rev-vdW-DF2 predicts that CH2C(C)C(C)CH2O adsorbed on Ru(0001) has a net Bader charge of the adsorbate of -1.57 e, a work function shift on adsorption at 1 adsorbate per 1.02 nm² of -0.52 eV and a maximum harmonic vibrational wavenumber of the adsorbate of 3116 cm^-1.